Q: What does HISS give for the (11-20) face of MgYAlGe2 (space group No. 156) (film thickness 4.2 Å)?
A: The calculated E_gap is 1.16 eV.